| Crystal | Theory | Remark | Thermochemical threshold at 0 K [eV] |
|---|---|---|---|
| e + TiF$_{4}$(OH$_{2}$) → H$_{2}$O + TiF$_{4}$+ + 2e (dissociative ionization, gas phase) | r2SCAN-D4//ωB97X-D3(BJ) | not checked against measurements | 14.81 |